First-principles data

crystal  symmetry  system  theory  remark  stabilisation energy of the self-trapped state [eV]
HfS2  P63/mmc  self-trapped hole  r²SCAN+rVV10  no self-trapped carrier was found  0.00